We ran rev-vdW-DF2//r²SCAN+rVV10 on 1,2,4-triazole adsorbed on bare Cu2O(111) (coverage 0.81 per nm², intact) and found that its energy of adsorption, negative when adsorption is favorable is -1.79 eV.
When the ligand transfer F* + SiHCl(CH3)2 → Cl* + SiHF(CH3)2, which hands Cl to a top Ga atom (originally bonded to 5 F) on GaF₃(011̄2) at its fivefold site (2.01 nm² cell) is calculated with r²SCAN+rVV10 (remark: this method missed its lab check on barriers; the ligand ends on another atom), the overall energy barrier, desorption included (largest energy rise from any state to any later state) is 0.80 eV.
We ran HSE06 on the (Ag_Si–Hᵢ) defect complex in diamond cubic elemental silicon (space group Fd3̄m) (charge +1, spin 1/2, about C1 symmetry, nucleus: Ag with 1 H at 1.77 Å and 4 Si at 2.40 to 2.77 Å, part of the defect, 2.52 Å from the atom with the most spin) (remark: transition-metal guests' couplings missed their lab check) and found that its isotropic hyperfine coupling constant of ¹⁰⁷Ag is 10.9 MHz and its anisotropic ¹⁰⁷Ag hyperfine constant b (A∥ = a + 2b) is -17.3 MHz.
We ran r²SCAN ΔSCF on r²SCAN+rVV10 geometries on a C atom (bonded to 3 H and Si; one of 6 alike) of intact adsorbed SiMe3(NHSiMe3) on bare, unpassivated (110) RuAl (coverage 1.00 per nm²) (remark: its lab check passed, but had no case like this; at best metastable, as a reacted form is lower; the hole is probably overscreened in this small cell; a charge-transfer final state, so the main line may lie higher) and found that its C 1s core-level binding energy (CLBE, Fermi-level reference, aligned to one measured peak) is 284.98 eV.
We ran r²SCAN+rVV10//rev-vdW-DF2 on CH3CHCH2 adsorbed on Si-terminated Mo3Si(110) (remark: the same calculation in rev-vdW-DF2 missed its lab check) and found that its Ead (negative = bound) is -0.82 eV and its formation energy referenced to gas-phase CH₄ and H₂ is 2.35 eV.
When the fcc Rh(111)/H/fcc Rh(111) junction with 3.6 H atoms per nm² (listed from the bottom up, close-packed rows parallel, the two leads aligned) is calculated with LAK + Landauer transport (remark: the same calculation in r2SCAN missed its lab check on sharp joins of pure metals; an idealized interface), the resistance–area product (RA) is 0.0238 fΩ m², the mean reflection coefficient for electrons is 5.04 % and the G/A (Landauer) is 2.123 ×10¹⁵ S/m².
We ran BEEF-vdW on rescaled rev-vdW-DF2 geometries on Cl in place of one Co atom 3.8 Å below the Si-terminated CoSi2(111) surface (remark: the same calculation in rev-vdW-DF2 missed its lab check on pure metals; the thin clean slab is slightly more stable with its upper planes slid) and found that its ΔE_sub for μ(Cl) = E(HCl gas) − ½ E(H₂ gas) and μ(Co) = E(FM solid Co) is 4.06 eV.
When a Fe_Al center in alpha-aluminium oxide (charge +2, spin 3/2, about C3 symmetry, nucleus: Fe with 6 O at 1.80 to 1.91 Å, part of the defect and with the most spin) is calculated with PBEsol on HSE06 geometries, the spin-up minus spin-down electron count in the atom's Voronoi cell is 2.232 electrons.
We ran HSE06 ΔSCF on r²SCAN+rVV10 geometries on a C atom (bonded to 3 H and Ge; one of 4 alike) of gaseous tetramethylgermane (GeMe4) (isolated molecule) and found that its C 1s binding energy (referenced to the vacuum level, calibrated to one measured line) is 289.77 eV and its ΔBE(C 1s) vs. gas-phase CH₄ (reference C bonded to 4 H) is -1.07 eV.
When a surface Si atom (bonded to H, 4 Ni and Si; 0.1 Å above the adsorbate-free surface's top heavy atom; one of 2 alike) beside reacted AsH3 (split into AsH (on Ni and Si) and 2 × H (on Si)) on clean NiSi(010) slab (Miller indices referred to the Pnma cell with b shortest) (coverage 0.89 per nm²) is calculated with r²SCAN on r²SCAN+rVV10 geometries (remark: the thin slab distorts; the surface is metastable, as it has a lower form; other products may be lower), the initial-state Bader charge of Si (no core hole) is 0.86 e, the q_Bader(Si) with the core hole (hole charge included) is -0.07 e and the CLS_max − CLS_min for Si 2p3/2 over like atoms (initial state) is 0.09 eV.
We ran ωB97M-V//ωB97X-D3(BJ) on gaseous InCl(OtBu) (name: (tert-butoxo)chloroindium) and found that its proportion of In 5s character in the extra electron's orbital in the optimised anion structure is 46 %, its proportion of In 5p character in the extra electron's orbital in the optimised anion structure is 18 %, its proportion of Cl 3p character in the extra electron's orbital in the optimised anion structure is 16 %, its proportion of O 2p character in the extra electron's orbital in the optimised anion structure is 12 % and its √⟨r²⟩ of the excess-electron orbital at the anion's equilibrium structure is 2.2 Å.
We ran rev-vdW-DF2 on V₆Si₅ (space group Ibam) and found that its d_min(Si-Si) is 2.410 Å, its shortest Si-V interatomic distance is 2.359 Å and its d_min(V-V) is 2.410 Å.
When the gas-phase reaction SiMe(NMe2)3 + H2O → SiMe(NMe2)2(OH) + HNMe2 is calculated with transition-state theory on CCSD(T)//PBE0-D3(BJ) (remark: not checked against measurements; the barrier from the reactants' complex may be much higher), the log10 of the pseudo-first-order rate constant in s⁻¹ at 100 Pa of co-reactant and 200 °C is -9.1, the log10 of the pseudo-first-order rate constant in s⁻¹ at 100 Pa of co-reactant and 300 °C is -7.2 and the log10 of the pseudo-first-order rate constant in s⁻¹ at 100 Pa of co-reactant and 400 °C is -5.8.
We ran r²SCAN+rVV10 on substitutional defect (N₂)_S in an unsupported 2H-MoS₂ monolayer and found that its thermodynamically stable charge state with the Fermi level at mid-gap is 0.00 e.
We ran r²SCAN+rVV10 on the reaction As-As + H2O → As-OH + H-As of one molecule with one As-As bond in a-As₂Se₃ (at one 2.52 Å bond picked for a low transition state, with the attacked As bonded to 2 Se and 1 As, and the leaving As to 2 Se and 1 As at angles of 86° and 96° to the bond, with the molecule beside it, before it reacts) (remark: a learned potential made the glass) and found that its distance between the attacked and leaving As atoms is 2.56 Å, its r(As_attacked–O_molecule) is 2.13 Å, its distance between the O of the molecule and the transferred H is 0.99 Å and its leaving As–transferred H separation is 3.19 Å.
We ran RPBE on rescaled r²SCAN geometries on a freestanding nanowire (growth direction [110], diameter 0.49 nm) of CuAl₂ (copper dialuminide) (space group I4/mcm) (11 atoms per repeat, as Al7Cu4) (remark: partly reconstructed from the ideal cut) and found that its g(EF), electronic density of states per atom at the Fermi level is 0.421 states/(eV atom).